Calculated properties

rev-vdW-DF2 predicts that NH$_{3}$ at an selenium site in freestanding monolayer 2H-WSe$_{2}$ (remark: the same atoms are lower as another defect; a lower bound, as the guest's own compounds aren't counted; not checked against measurements) has a charge-neutral formation energy, W-rich limit, with N$_{2}$ and H$_{2}$ molecules as the N and H references of 0.97 eV and a charge-neutral formation energy, Se-rich limit, with N$_{2}$ and H$_{2}$ molecules as the N and H references of 1.71 eV.